Q: What does DFT-HSE06 give for LiZn₄AlSe₆ [No. 143]?
A: The computed minimum direct band gap is 2.95 eV and the computed fundamental gap including spin–orbit effects is 2.81 eV.

Task: estimate the r2SCAN+rVV10 result for GeSb₂O₇ [No. 15].
Answer: computed minimum direct band gap 1.60 eV

Task: estimate the DFT-HSE06 result for nitrogen dioxide (NO₂) [No. 1].
Answer: computed minimum direct band gap 3.49 eV

Q: What does r2SCAN+rVV10 give for PtAlNbO₆ [No. 60]?
A: The computed minimum direct band gap is 1.68 eV.

Task: estimate the r2SCAN+rVV10 result for BiSc3O6 [R-3].
Answer: computed minimum direct band gap 3.89 eV

Task: estimate the DFT-HSE06 result for FrBiPo₂ [No. 166].
Answer: computed minimum direct band gap 0.98 eV and computed fundamental gap including spin–orbit effects 0.00 eV

Task: estimate the DFT-HSE06 result for AlV₂O₄ [No. 119].
Answer: computed minimum direct band gap 1.16 eV, calculated density 4.58 g/cm3 and energy above the lowest-energy combination of other phases -40 meV per atom

Task: estimate the r2SCAN+rVV10 result for AlC [No. 136].
Answer: computed minimum direct band gap 1.93 eV